First-principles data

crystal & symmetry & theory & remark & magnetic moment per atom [μ_B/atom] \\
\hline
NaBaTiNbO6 & F-43m & r2SCAN meta-GGA & - & 0.00 \\
WMoC & P213 & GGA-PBE & - & 0.00 \\
hydrogen bromide phase III & - & optB86b-vdW & - & 0.00 \\
B1 calcium sulfide & - & r2SCAN meta-GGA & - & 0.00 \\
Cs2ThO3 & P63/mcm & r2SCAN meta-GGA & - & 0.00 \\
Rb2KFeF6 & I4/m & r2SCAN+U & the magnetic order is undecided & 0.50 \\
Li2Ca2BeO4 & C2/m & r2SCAN meta-GGA & - & 0.00 \\
MnPt(CN)2 & C2/m & r2SCAN meta-GGA & - & 0.00 \\